First-principles data

Compound	Space group	Case	Theory	Remark	Result
Co₄PtAl₅	P4/mmm	(110) slab, thickness t = 4.0 Å	optB86b-vdW+SOC	-	work function 4.83 eV
Ti₃Rh₂Pd	P4/mmm	(101) slab, thickness t = 11.2 Å	DFT-PBEsol	-	γ_surf 2.28 J m-2
La4Se3S	Pm-3m	-	PET-OMat-S (machine-learned potential)	-	heat of formation -2.02 eV atom⁻¹
AuCu	Pm3̄m	-	WC	-	theoretical energy gap 0.00 eV
D024 TiPt3	P63/mmc	Mg substituting for Ti (site 2 of 2), 1 in 12	DFT-HSE06	-	mean density of states in a window of roughly ±0.4 eV centred on EF 0.338 states/eV per atom
YAsSe	Pnma	(010) slab, thickness t = 7.7 Å	HSE12s	-	ionization potential 5.32 eV
Pd₂NiAu	R3̄m	(112̄0) slab, thickness t = 4.1 Å	r2SCAN+rVV10	-	mean density of states in a window of roughly ±0.2 eV centred on EF 0.663 states/eV per atom; spin polarization near EF -51.76 %; max. atomic spin moment ms 1.200 μ_B
Zr₂TiZn₃	P4/mmm	-	DFT-PBEsol	-	elastic modulus C33 154.5 GPa; elastic modulus C44 86.35 GPa; ν_VRH 0.310; longitudinal sound velocity vl (polycrystalline) 5.215 km/s; polycrystalline shear wave velocity 2.736 km/s; θD from elastic constants 355.4 K
LaTl₅S₄	P1̄	neutral O at an interstitial site (Oᵢ), 30-atom supercell	DFT-HSE06	-	theoretical largest energy gap near the Fermi level 1.625 eV; theoretical energy separation between the highest filled and lowest empty states 1.625 eV
Ta₂Ru₃Pd₃	Pmmm	Pt-for-Pd substitution (Pt(Pd)) (next to 2 Pd, 6 Ru and 4 Ta), site fraction 1/12	PET-OMat-S (machine-learned potential)	-	ΔE_sub -0.65 eV
YTaAl	P4/nmm	(100) slab, thickness t = 6.1 Å	PET-OMAD-S (machine-learned potential)	-	γ_surf 1.62 J m-2
In₂S₃	Cm	sheet, 2 ML	DFT (LDA)	doubtful	ionization potential 6.61 eV